[PBEsol ΔSCF on r2SCAN+rVV10 geometries] clean NiSi(010) surface (indexed in Pnma with b as the shortest axis), surface Si atom (bonded to 4 Ni and Si, and to N of the adsorbate; level with the adsorbate-free surface's top heavy atom) beside intact adsorbed HNMe2, surface coverage 0.89 nm⁻² (remark: its lab check passed, but had no case like this; the thin slab distorts; the surface is metastable, as it has a lower form): Si 2p3/2 binding energy (referenced to the Fermi level, calibrated to one measured line) = 99.98 eV, ΔBE(Si 2p3/2) vs. the substrate peak = 0.21 eV
[r2SCAN ΔSCF on r2SCAN+rVV10 geometries] clean TiN(100) slab, Si atom (bonded to 4 F, and to N of the surface) of intact adsorbed SiF4, surface coverage 0.86 nm⁻² (remark: its lab check passed, but had no case like this): Si 2p3/2 binding energy (referenced to the Fermi level, calibrated to one measured line) = 104.18 eV
[r2SCAN ΔSCF on r2SCAN+rVV10 geometries] α-cristobalite SiO2(101) with 4.9 single silanols per nm², Si atom (in C3H8Si; bonded to 3 C, and to O of the surface) of the adsorbed product of the step O-SiMe3* + H → O-SiMe2(CH2)* + H2 (earlier: SiMe3(NMe2) binds at O-H and loses NMe2 as HNMe2), coverage 0.61 per nm² (remark: its lab check passed, but had no case like this; the product may have lower forms): Si 2p3/2 core-electron binding energy (CEBE) from the adsorbate-free substrate's vacuum level on a scale anchored to one measured line = 106.67 eV, ΔBE(Si 2p3/2) vs. the substrate peak = -1.98 eV, initial-state term of ΔEB(Si 2p3/2) relative to the substrate line = -1.73 eV, final-state contribution to the Si 2p3/2 core-level shift relative to the substrate peak = -0.25 eV
[PBEsol ΔSCF on r2SCAN+rVV10 geometries] bare amorphous InGaZnO4, Si atom (in C6H18N3Si; bonded to 3 N, and to O of the surface) of reacted SiH(NMe2)3 (split into C6H18N3Si (on O and Zn) and H (on Ga)), coverage 0.86 per nm² (remark: its lab check passed, but had no case like this; one small patch, and a learned potential made the glass; other products may be lower): Si 2p3/2 core-electron binding energy (CEBE) from the adsorbate-free substrate's vacuum level on a scale anchored to one measured line = 107.30 eV
[PBEsol ΔSCF on r2SCAN+rVV10 geometries] clean Si(100)-p(2×2) surface with asymmetric dimers, surface Si atom (bonded to 3 Si, and to C of the adsorbate; 0.3 Å below the adsorbate-free surface's top heavy atom; one of 2 alike) beside intact adsorbed C2H4, surface coverage 0.85 nm⁻²: Si 2p3/2 core-electron binding energy (CEBE) from the adsorbate-free substrate's vacuum level on a scale anchored to one measured line = 104.15 eV, ΔBE(Si 2p3/2) vs. the substrate peak = -0.20 eV
[RPBE ΔSCF on r2SCAN+rVV10 geometries] CoSi₂(111) without adsorbates, its outer trilayer consisting of one Co plane between two Si planes, Si atom (bonded to 2 F, and to Co and Si of the surface) of intact adsorbed SiF2, surface coverage 0.91 nm⁻² (remark: its lab check passed, but had no case like this): Si 2p3/2 binding energy (referenced to the Fermi level, calibrated to one measured line) = 101.09 eV, ΔBE(Si 2p3/2) vs. the substrate peak = 1.60 eV
[r2SCAN ΔSCF on r2SCAN+rVV10 geometries] β-Si₃N₄(0001) surface with 6.0 NH₂ and 6.0 NH groups per nm², Si atom (in Cl5Si2; bonded to 3 Cl and Si) of the adsorbed product of the step N-H* + Si2Cl6 → N-Si(SiCl3)Cl2* + HCl (SiCl3 = trichlorosilyl), surface coverage 0.67 nm⁻² (remark: its lab check passed, but had no case like this; the product may have lower forms): Si 2p3/2 core-electron binding energy (CEBE) from the adsorbate-free substrate's vacuum level on a scale anchored to one measured line = 107.42 eV, ΔBE(Si 2p3/2) vs. the substrate peak = 2.75 eV, initial-state term of ΔEB(Si 2p3/2) relative to the substrate line = 2.66 eV, final-state contribution to the Si 2p3/2 core-level shift relative to the substrate peak = 0.09 eV
[PBEsol ΔSCF on r2SCAN+rVV10 geometries] bare, unpassivated (001) surface of the C54 polymorph of TiSi₂, Si atom (in SiH3; bonded to 3 H, and to 2 Si and 2 Ti of the surface) of reacted Si2H6 (split into 2 × SiH3 (on Si and Ti)), surface coverage 0.64 nm⁻² (remark: its lab check passed, but had no case like this; the thin slab distorts; the surface is metastable, as it has a lower form; other products may be lower): Si 2p3/2 binding energy (referenced to the Fermi level, calibrated to one measured line) = 100.22 eV, ΔBE(Si 2p3/2) vs. the substrate peak = 1.06 eV
[PBEsol ΔSCF on r2SCAN+rVV10 geometries] (2×2)-O_fcc/Ir(111) at θ_O = 0.25, Si atom (in C6H19N3Si; bonded to 3 N, and to O of the surface) of reacted SiH(NMe2)3 (rearranged), surface coverage 0.98 nm⁻² (remark: its lab check passed, but had no case like this; other products may be lower; the hole is probably overscreened in this small cell): Si 2p3/2 binding energy (referenced to the Fermi level, calibrated to one measured line) = 101.84 eV
[r2SCAN ΔSCF on r2SCAN+rVV10 geometries] hydroxylated anatase TiO2(001), with 4.7 terminal OH per nm², Si atom (in C6H19N2Si, which has no bond to the surface; bonded to 2 N and 2 C) of reacted SiMe2(NMe2)2 (turned into C6H19N2Si (with H from the slab, with no bond to the surface)), coverage 0.78 per nm² (remark: its lab check passed, but had no case like this; the real surface's full reconstruction is left out; other products may be lower): Si 2p3/2 core-electron binding energy (CEBE) from the adsorbate-free substrate's vacuum level on a scale anchored to one measured line = 107.41 eV
[r2SCAN ΔSCF on r2SCAN+rVV10 geometries] bare (0001) surface of α-Al₂O₃, Si atom (bonded to 2 C and 2 N) of intact adsorbed SiMe2(NMe2)2, surface coverage 0.73 nm⁻² (remark: its lab check passed, but had no case like this; at best metastable, as a reacted form is lower): Si 2p3/2 core-electron binding energy (CEBE) from the adsorbate-free substrate's vacuum level on a scale anchored to one measured line = 107.46 eV
[RPBE ΔSCF on r2SCAN+rVV10 geometries] clean (100) facet of the cubic polymorph of TaN (distorted structure), Si atom (bonded to N and 3 C; one of 2 alike) of intact adsorbed SiMe3(NHSiMe3), surface coverage 0.65 nm⁻² (remark: its lab check passed, but had no case like this; the thin slab distorts; the surface is metastable, as it has a lower form; the slab is probably too thin, so it may be 0.4 eV off; at best metastable, as a reacted form is lower; the hole is probably overscreened in this small cell): Si 2p3/2 binding energy (referenced to the Fermi level, calibrated to one measured line) = 102.41 eV